DFT results

[r2SCAN meta-GGA] Ru2B3 in P63/mmc: shear modulus G = 190 GPa, E = 475 GPa